crystal  symmetry  system  method  result
Si3N4 (silicon nitride)  -  knocked-on silicon atom, β-Si3N4 structure, bonded to 4 N, 182-atom cell at 0 K, kicked along [0.23 0.03 -0.26 1], 60° from pointing at a bonded neighbour, on a line that passes 1.2 Å from the N atom 3.4 Å ahead  r2SCAN molecular dynamics  peak kinetic energy of any non-PKA atom (11.9 eV recoil) 2.7 eV; peak kinetic energy of any non-PKA atom (14.3 eV recoil) 2.9 eV; peak kinetic energy of any non-PKA atom (17.2 eV recoil) 3.1 eV; peak kinetic energy of any non-PKA atom (20.6 eV recoil) 3.4 eV; peak kinetic energy of any non-PKA atom (24.8 eV recoil) 4.0 eV; peak kinetic energy of any non-PKA atom (29.7 eV recoil) 4.8 eV
MgO (magnesium oxide)  Fm-3m  knocked-on magnesium atom, bonded to 6 O, 184-atom cell at 0 K, kicked about 3° off [110], 43° from pointing at a bonded neighbour, on a line that passes 0.1 Å from the Mg atom 3.0 Å ahead  r2SCAN molecular dynamics  peak kinetic energy of any non-PKA atom (11.9 eV recoil) 2.2 eV; peak kinetic energy of any non-PKA atom (17.2 eV recoil) 4.1 eV; peak kinetic energy of any non-PKA atom (20.6 eV recoil) 6.0 eV; peak kinetic energy of any non-PKA atom (24.8 eV recoil) 8.7 eV; peak kinetic energy of any non-PKA atom (29.7 eV recoil) 12.2 eV; peak kinetic energy of any non-PKA atom (32.6 eV recoil) 14.5 eV
GaAs (gallium arsenide)  F-43m  knocked-on arsenic atom, bonded to 4 Ga, 144-atom cell at 0 K, kicked about 3° off [111], 68° from pointing at a bonded neighbour, on a line that passes 2.1 Å from the Ga atom 4.2 Å ahead  r2SCAN molecular dynamics  peak kinetic energy of any non-PKA atom (6.91 eV recoil) 0.9 eV; peak kinetic energy of any non-PKA atom (8.29 eV recoil) 0.7 eV; peak kinetic energy of any non-PKA atom (9.95 eV recoil) 0.9 eV; peak kinetic energy of any non-PKA atom (10.9 eV recoil) 2.2 eV; peak kinetic energy of any non-PKA atom (11.9 eV recoil) 0.4 eV
Si (silicon)  Fd-3m  knocked-on silicon atom, bonded to 4 Si, 144-atom cell at 0 K, kicked along [0.83 -0.98 -1], 5° from pointing at a bonded neighbour, on a line that passes 0.2 Å from the Si atom 2.4 Å ahead  r2SCAN molecular dynamics  peak kinetic energy of any non-PKA atom (6.91 eV recoil) 4.2 eV; peak kinetic energy of any non-PKA atom (8.29 eV recoil) 5.3 eV; peak kinetic energy of any non-PKA atom (9.95 eV recoil) 6.5 eV; peak kinetic energy of any non-PKA atom (11.9 eV recoil) 8.1 eV; peak kinetic energy of any non-PKA atom (13.1 eV recoil) 9.0 eV; peak kinetic energy of any non-PKA atom (14.3 eV recoil) 10.0 eV
Ge (germanium)  Fd-3m  knocked-on germanium atom, bonded to 4 Ge, 144-atom cell at 0 K, kicked about 3° off [100], 52° from pointing at a bonded neighbour, on a line that passes 1.9 Å from the Ge atom 1.5 Å ahead  r2SCAN molecular dynamics  peak kinetic energy of any non-PKA atom (6.91 eV recoil) 1.0 eV; peak kinetic energy of any non-PKA atom (8.29 eV recoil) 1.3 eV; peak kinetic energy of any non-PKA atom (9.95 eV recoil) 1.3 eV; peak kinetic energy of any non-PKA atom (11.9 eV recoil) 1.7 eV; peak kinetic energy of any non-PKA atom (14.3 eV recoil) 2.2 eV; peak kinetic energy of any non-PKA atom (15.7 eV recoil) 1.7 eV
SiGe  F-43m  knocked-on silicon atom, bonded to 4 Ge, 144-atom cell at 0 K, kicked along [1 1 0.17], 28° from pointing at a bonded neighbour, on a line that passes 0.5 Å from the Si atom 3.9 Å ahead  r2SCAN molecular dynamics  peak kinetic energy of any non-PKA atom (20.6 eV recoil) 5.1 eV; peak kinetic energy of any non-PKA atom (22.6 eV recoil) 5.5 eV; peak kinetic energy of any non-PKA atom (24.8 eV recoil) 5.8 eV; peak kinetic energy of any non-PKA atom (29.7 eV recoil) 6.5 eV; peak kinetic energy of any non-PKA atom (35.7 eV recoil) 7.3 eV; peak kinetic energy of any non-PKA atom (39.1 eV recoil) 7.6 eV
C (carbon)  Fd-3m  knocked-on carbon atom, bonded to 4 C, 184-atom cell at 0 K, kicked along [-1 0.19 0], 47° from pointing at a bonded neighbour, on a line that passes 0.7 Å from the C atom 3.5 Å ahead  r2SCAN molecular dynamics  peak kinetic energy of any non-PKA atom (35.7 eV recoil) 4.1 eV
SiC (silicon carbide)  P63mc  knocked-on silicon atom, 4H polytype, on one of the polytype's inequivalent sites, bonded to 4 C, 192-atom cell at 0 K, kicked along [1 -0.01 -0.99 -0.23], 4° from pointing at a bonded neighbour, on a line that passes 0.1 Å from the C atom 1.9 Å ahead  r2SCAN molecular dynamics  peak kinetic energy of any non-PKA atom (11.9 eV recoil) 5.4 eV; peak kinetic energy of any non-PKA atom (14.3 eV recoil) 6.9 eV; peak kinetic energy of any non-PKA atom (17.2 eV recoil) 8.7 eV; peak kinetic energy of any non-PKA atom (18.8 eV recoil) 9.7 eV; peak kinetic energy of any non-PKA atom (20.6 eV recoil) 10.9 eV
Al2O3  -  recoiling O atom, corundum structure, bonded to 4 Al, 190-atom cell at 0 K, kicked about 3° off the line of one of its bonds, towards that neighbour, 3° from pointing at a bonded neighbour, 120° from the c axis, on a line that passes 0.1 Å from the Al atom 1.9 Å ahead  r2SCAN molecular dynamics  peak kinetic energy of any non-PKA atom (42.8 eV recoil) 29.4 eV
AlN  P63mc  recoiling N atom, wurtzite structure, bonded to 4 Al, 192-atom cell at 0 K, kicked along [-0.79 -0.21 1 -0.34], 40° from pointing at a bonded neighbour, on a line that passes 1.2 Å from the Al atom 1.5 Å ahead  r2SCAN molecular dynamics  peak kinetic energy of any non-PKA atom (29.7 eV recoil) 5.0 eV